We ran HSE06+D3(BJ) on Ta4ReSe10 [Cm] and found that its DOS within ~0.4 eV of EF is 0.308 states/eV per atom.

We ran GGA-PBEsol on Al8 Au2 Pd1 Y4 Zn1 [Cm] (-1.5% uniaxial strain along [001]) and found that its DOS within ~0.4 eV of EF is 0.367 states/eV per atom, its elastic strain energy is 2.068 meV atom⁻¹ and its applied uniaxial stress (σ > 0 for tension) is -2.417 GPa.

When Ba1 Ge6 [Cmcm] is calculated with r²SCAN+rVV10, the DOS within ~0.4 eV of EF is 0.247 states/eV per atom.

When Cu2 Ga2 Hf1 Zr1 [P-6m2] (+0.5% uniaxial strain along [0001]) is calculated with BEEF-vdW, the DOS within ~0.4 eV of EF is 0.685 states/eV per atom, the elastic strain energy is 0.119 meV atom⁻¹ and the applied uniaxial stress (σ > 0 for tension) is 0.398 GPa.

When Hf4Fe4Cu2Rh2AlIn3 [Fmm2] (-0.5% biaxial strain in the (001) plane) is calculated with r²SCAN, the DOS within ~0.4 eV of EF is 0.635 states/eV per atom, the degree of spin polarisation around EF is -9.32 % and the largest atomic spin magnetic moment is 2.147 Bohr magnetons.

We ran HSE on Nb2 Si4 Ta1 W4 Zr1 [Amm2] and found that its DOS within ~0.4 eV of EF is 0.538 states/eV per atom, its modulus of rigidity (Hill average) is 112.6 GPa, its Young's modulus (Voigt–Reuss–Hill average) is 292.3 GPa, its Poisson's ratio from the Hill-averaged bulk and shear moduli is 0.298, its isotropic aggregate VP is 5.777 km/s and its transverse elastic wave velocity in the polycrystal is 3.101 km/s.

We ran r²SCAN on Y6In3O2 [I4/mmm] (+0.8% biaxial strain in the (001) plane) and found that its DOS within ~0.4 eV of EF is 0.470 states/eV per atom, its elastic strain energy is 1.097 meV atom⁻¹ and its average in-plane stress (tensile positive) is 0.972 GPa.

When Ag1 Au2 Ca1 In3 Y2 [Imm2] is calculated with r²SCAN, the DOS within ~0.4 eV of EF is 0.412 states/eV per atom and the ΔE relative to the Amm2 configuration is -3.067 meV atom⁻¹.

We ran r²SCAN on Ag1 Al3 In1 Ru2 [Amm2] (+1.2% biaxial strain in the (001) plane) and found that its DOS within ~0.4 eV of EF is 0.377 states/eV per atom, its elastic strain energy is 2.251 meV atom⁻¹ and its average in-plane stress (tensile positive) is 2.071 GPa.

We ran GGA-PBEsol on ordered InAs0.5P0.5 [P4/mmm] and found that its DOS within ~0.4 eV of EF is 0.450 states/eV per atom and its ΔE relative to the P4/nmm configuration is 5.488 meV atom⁻¹.

When Fe1 Sn4 [P4/mcc] is calculated with DFT-LDA, the DOS within ~0.4 eV of EF is 0.561 states/eV per atom.

When Se8 Sn1 Ta2 V1 [P3m1] (-2% uniaxial strain along [11-20]) is calculated with DFT-LDA, the DOS within ~0.4 eV of EF is 0.534 states/eV per atom, the degree of spin polarisation around EF is 21.22 % and the largest atomic spin magnetic moment is 1.056 Bohr magnetons.

When Nb1 Se8 Sn2 Ti1 [P3m1] (-3% biaxial strain in the (0001) plane) is calculated with r²SCAN+rVV10, the DOS within ~0.4 eV of EF is 0.263 states/eV per atom, the elastic strain energy is 21.10 meV atom⁻¹ and the average in-plane stress (tensile positive) is -4.873 GPa.

We ran r²SCAN on Sc3Zn4Si4 [Immm] (-3.6% uniaxial strain along [010], other dimensions held) and found that its DOS within ~0.4 eV of EF is 0.395 states/eV per atom, its elastic strain energy is 12.54 meV atom⁻¹ and its applied uniaxial stress (σ > 0 for tension) is -6.966 GPa.

When ordered In0.875Al0.125Sb [Pmm2] is calculated with OFR2 (remark: doubtful), the DOS within ~0.4 eV of EF is 0.433 states/eV per atom.

We ran TASK on Mo2V2STe7 [P3m1] and found that its DOS within ~0.4 eV of EF is 0.303 states/eV per atom, its degree of spin polarisation around EF is 28.03 % and its largest atomic spin magnetic moment is 1.646 Bohr magnetons.

We ran vdW-DF-C09 on As1 Bi3 Sb2 Y6 [C2] (-1.5% uniaxial strain along [100]) and found that its DOS within ~0.4 eV of EF is 0.174 states/eV per atom.

We ran optPBE-vdW on Nb1 Se8 W3 [Pmm2] and found that its DOS within ~0.4 eV of EF is 0.323 states/eV per atom.

When Co3Ru3Al5Ge [Cmm2] is calculated with r²SCAN, the DOS within ~0.4 eV of EF is 0.442 states/eV per atom.

When HfTa2TiO8 [P2/m] (at 2.5 GPa) is calculated with r²SCAN, the DOS within ~0.4 eV of EF is 0.291 states/eV per atom, the degree of spin polarisation around EF is 68.25 % and the largest atomic spin magnetic moment is 0.906 Bohr magnetons.

When AlB2-type VB2 (on the lattice of MnB2) is calculated with vdW-DF2, the DOS within ~0.4 eV of EF is 0.364 states/eV per atom.

When PbSi6C3Ge4 [R3m] is calculated with vdW-DF2, the DOS within ~0.4 eV of EF is 0.105 states/eV per atom.

When MnRu4Si3 [I4/mmm] (on the lattice of MnRu4Ge3) is calculated with GGA-PBEsol, the DOS within ~0.4 eV of EF is 0.429 states/eV per atom, the modulus of rigidity (Hill average) is 89.82 GPa, the Young's modulus (Voigt–Reuss–Hill average) is 233.0 GPa, the largest atomic spin magnetic moment is 3.201 Bohr magnetons, the Poisson's ratio from the Hill-averaged bulk and shear moduli is 0.297 and the isotropic aggregate VP is 6.050 km/s.

When ordered Hg2Se0.5S0.5 [R-3m] is calculated with GGA-PBEsol, the DOS within ~0.4 eV of EF is 0.331 states/eV per atom.